HISS gives the tetragonal CoHfSi(100) surface (I4/mmm, #139) (slab thickness = 9.2 Å) a density of electronic states g(E) within roughly 0.2 eV on either side of the Fermi level of 0.368 states/eV per atom.
LDA gives the tetragonal La₂Ca₄As₃O₂(101) surface (I4/mmm, #139) (slab thickness = 13.3 Å) a density of electronic states g(E) within roughly 0.2 eV on either side of the Fermi level of 0.354 states/eV per atom.